Calculated properties

Crystal	Symmetry	Case	Theory	Remark	Result
amorphous Si4O5N2 network	-	reaction Si-O + H2O → Si-OH + H-O of one molecule with one Si-O bond, with the unreacted molecule next to a single site chosen for low TS energy (bond length 1.65 Å, attacked Si bound to 2 O and 2 N, leaving O bound to 2 Si at 91° to the bond)	r²SCAN+rVV10	a learned potential made the glass	r(Si_attacked–O_leaving) 1.72 Å; distance between the attacked Si and the O of the molecule 1.79 Å; O–H distance (O from the molecule, H the transferred atom) 0.97 Å; O(leaving)–H(transferred) distance 2.23 Å
bare Ru(0001)	-	reaction MoO2Cl2 → MoOCl2* + O* at a full inhibitor layer of ethanol (bound by EtOH → C2H5O* + ½ H2; 5.7 per nm²), less one molecule per cell,, 1.57 nm² cell	r²SCAN+rVV10	the inhibitors move aside, over an unknown barrier	reacting Mo–O bond distance at the saddle point 1.92 Å; reacting Mo–Ru bond distance at the saddle point 2.86 Å; reacting O–Ru bond distance at the saddle point 2.59 Å
a-InGaZnO4 at a low density of 5.53 g/cm³	-	Zn atom (bonded to 4 O; 3.68 Å from the defect) at interstitial H (charge +1; as a hydroxyl; nearest metals In at 2.5 Å, Zn at 2.6 Å, Zn at 2.8 Å, Ga at 2.9 Å and Zn at 3.2 Å)	LAK on r²SCAN geometries	such values missed their lab check; a learned potential made the glass	⁶⁷Zn quadrupole coupling constant (C_Q) -26.4 MHz
diamond cubic Si	Fd-3m	interstitial Tc, net spin 1 μB at charge 0 and 2 μB at charge -1	r2SCAN	such barriers missed their lab check, and real ones can be far lower	electron capture barrier Eb (classical, CCD, initial charge state q = 0) 0.22 eV; nonradiative electron capture barrier in the Marcus approximation, charge state 0 before capture 0.19 eV
trigonal lithium niobate	-	F incorporated on the O sublattice (FO), chemical potentials referenced to the elemental phases	HSE06	not checked against measurements	defect formation enthalpy with the Fermi energy at midgap -1.81 eV; favored charge state for the Fermi level at the gap center 1 e; E_form at the VBM (q = +1) -4.42 eV; E_form at the VBM (q = 0) 0.10 eV
single F atom inserted into amorphous Mo2C	-	energetically most favourable site in one cell, with molybdenum neighbours 2.11, 2.12, 2.19 and 2.26 Å away, ZPVE omitted	PBEsol on rescaled r²SCAN geometries	not checked against measurements; a learned potential made the glass	solution energy per atom at the energetically most favourable site, relative to F2(g) -1.79 eV
bixbyite indium oxide	-	Rh incorporated on the In sublattice (RhIn), global-minimum configuration found for each charge state	DD-r²SCAN	not checked against measurements	relaxation volume ΔV_rel of the +1 charge state, Fermi energy at the valence band edge -6.4 Å^3; relaxation volume ΔV_rel of the +1 charge state, Fermi energy at the conduction band edge -0.7 Å^3
atomic B on the Si-terminated tetragonal MoSi2(112) surface	-	1.2 B/nm², most stable site	rev-vdW-DF2	this method missed its lab check on pure metals	adsorption energy of B relative to gas-phase BH3 − 3/2 H2 (negative = exothermic) 0.13 eV
amorphous In-Ga-Zn-O (In:Ga:Zn = 4:2:3)	-	In atom (neighbours O at 2.05, 2.10, 2.14, 2.14 and 2.29 Å; nearest metal Ga at 2.95 Å; 4.74 Å from the defect) at an O vacancy (charge +1; the missing O was bonded to 1 In, 1 Ga and 2 Zn; nearest metals Ga at 1.7 Å, Zn at 2.1 Å, Zn at 2.2 Å, In at 2.4 Å and Zn at 3.5 Å)	LAK on r²SCAN geometries	not checked against measurements; a learned potential made the glass; the isotropic part lacks core polarization; this form is never the stable one in HSE06	¹¹⁵In hyperfine tensor average (Axx + Ayy + Azz)/3 96.0 MHz; ¹¹⁵In hyperfine coupling tensor principal component (smallest in magnitude) 93.0 MHz; ¹¹⁵In HFCC (intermediate-magnitude principal component) 93.0 MHz; principal ¹¹⁵In hyperfine coupling constant of greatest magnitude 102 MHz
gas-phase reaction MoF6 + H2 → MoHF5 + HF	-	-	r²SCAN-D4//PBE0-D3(BJ)	not checked against measurements	ΔrH(298 K) 135.1 kJ/mol
the gas-phase dissociation ZnMe(OSiMe3) → Zn(OSiMe3) + CH3	-	-	r²SCAN-D4//ωB97X-D3(BJ)	not checked against measurements	0 K bond dissociation energy 3.07 eV
surface reaction CH2CCH_ads → CH2CC_ads + H_ads on single-crystal Cu(111)	-	-	RPBE//rev-vdW-DF2	not checked against measurements	reaction energy for separately adsorbed reactants and products 0.42 eV
clean monoclinic ZrO2(-111) slab	-	surface Zr atom (bonded to 6 O, and to Cl of the adsorbate; 1.3 Å below the adsorbate-free surface's top heavy atom; one of 4 alike) beside reacted SiHCl3 (split into Cl2HSi (on O and Zr) and Cl (on Zr)), adsorbed at a surface density of 0.75 × 10¹⁴ per cm²	r²SCAN+rVV10	other products may be lower	d_min(Zr–O) 2.05 Å; length of the longest zirconium–oxygen bond 2.21 Å; Zr–Cl(ads) bond length 2.64 Å
fluorinated monoclinic HfO2(-111), with 18.3 F per nm²	-	reaction Hf(acac)2* + F* + Sn(acac)2(g) → Hf(acac)3* + SnF(acac)(g) at a top Hf atom (originally bonded to already come out onto the surface, 6.3 Å from its site, and has 6 F), in a rebuilt form of the surface, 1.31 nm² cell	rev-vdW-DF2//r²SCAN+rVV10	not checked against measurements; crowded by its periodic images; the surface has many rebuilt forms, and lower ones may exist; the surface is metastable, as it has a lower form	reaction energy of the ligand uptake step -0.24 eV
aqueous cleavage of the Si-O bond of Si(OH)2(O⁻)-OSiH3 (a cluster model of SiO2 in an alkali) by acid hydrolysis with H3O⁺	-	plus 3 explicit H2O, etchant conc. 1 M, proceeding associatively	ωB97M-V/C-PCM//B3LYP-D4	this method missed its lab check	reactant-complex free energy at 25 °C, referenced to the free reactants -99.4 kJ/mol; Gibbs free energy of the first transition state (Si-O bond formation) relative to the separated reactants at 25 °C -50.8 kJ/mol; relative free energy ΔG of the adduct IM1 at 25 °C (separated reactants taken as zero) -52.0 kJ/mol; second-intermediate free energy referenced to the free reactants (adduct, 25 °C) -16.6 kJ/mol; G(product complex) − G(separated reactants) at 25 °C -78.7 kJ/mol
amorphous SiO2 with 4.1×10¹⁴ OH/cm²	-	reaction O-H* + HfCp(NMe2)3 → O-Hf(C5H5)(NMe2)2* + HNMe2 (HfCp(NMe2)3 = (cyclopentadienyl)tris(dimethylamido)hafnium) at a full inhibitor layer of trimethoxy(phenyl)silane (bound by SiPh(OMe)3 + H* → SiC8H11O2* + CH4O; 2.1 per nm²), 1.45 nm² slab cell, gas phase at 10 Pa	transition-state theory on r²SCAN+rVV10	not checked against measurements; an unconfirmed saddle; one patch of a glass that a learned potential made; the slab has a lower form; with estimated vibrations	lg(r_net / s⁻¹) per site, competing pathways excluded, T = 150 °C -10.1; lg(r_net / s⁻¹) per site, competing pathways excluded, T = 250 °C -9.4; lg(r_net / s⁻¹) per site, competing pathways excluded, T = 350 °C -9.0
crystalline Si3Ge (P-4m2) with 2.5×10²⁰ cm⁻³ of C impurities at 0.694% Si-site occupancy	-	ordered alloy, periodic array of neutral dopants, site beside 4 Si, at the undoped r2SCAN lattice, site symmetry -42m, no spin-orbit coupling	r2SCAN	not checked against measurements; another form is close in energy, and other methods may prefer it	energy of the conduction valley at 0.33 of the way from Γ to Z relative to the band edge (undoped host) 0.189 eV; change on doping in the energy of the conduction valley at 0.33 of the way from Γ to Z relative to the band edge 0.007 eV
wurtzite AlN with Mg on 8.33% of the cation sites and Zr on 8.33% of the cation sites	-	stress-free, one quasi-random Al40Mg4Zr4N48 cell	HSE06	-	piezoelectrically stiffened longitudinal sound velocity along the c axis 9.81 km s⁻¹
near-interface C_O plus F in an a-Al2O3/a-InGaZnO4 stack	-	distance from interface 1 into the amorphous InGaZnO4: 1.2 Å	HSE06	one site in one model; this method missed its lab check	A_iso(C-13) at the site of maximum spin density, q = +2 93.0 MHz
gaseous TaF2	-	-	ωB97M-V//PBE0-D3(BJ)	a ground state's spin is unsure	ground-state spin multiplicity (2S+1) 4
bare anatase TiO2 (001) slab	-	etch step CH3Cl(g) → CH3 (on 1 O) + Cl (on 1 Ti) (CH3Cl breaking its C-Cl bond), simulation cell with a 1.28 nm² cross-section parallel to the surface	rev-vdW-DF2//r²SCAN+rVV10	not checked against measurements	adsorption energy of the unreacted molecule (negative = exothermic) -0.51 eV; ΔE from the separated reactants to the product -1.27 eV
NH2* → NH* + H* on the Si-terminated Mo3Si(110) surface	-	-	optB88-vdW//rev-vdW-DF2	the same calculation in rev-vdW-DF2 missed its lab check	reaction barrier measured from the adsorbed reactant 1.46 eV
N_1 on Ta(110)	-	-	transition-state theory on PBEsol with r²SCAN+rVV10's prefactor	the same calculation in r2SCAN+rVV10 missed its lab check on barriers	surface-diffusion hop rate per path, lowest-barrier direction, 25 °C 1.4e-13 s⁻¹; surface-diffusion hop rate per path, lowest-barrier direction, 100 °C 2.1e-08 s⁻¹; surface-diffusion hop rate per path, lowest-barrier direction, 250 °C 0.016 s⁻¹; surface-diffusion hop rate per path, lowest-barrier direction, 400 °C 30 s⁻¹
gas-phase dissociative ionization e⁻ + Fe(OH)(Me-amd) → Fe(Me-amd) + OH⁺ + 2 e⁻	-	Me-amd: N,N'-dimethylacetamidinato	PBE0-D3(BJ)//ωB97X-D3(BJ)	not checked against measurements; a ground state's spin is unsure	Eth (thermochemical, 0 K) 17.54 eV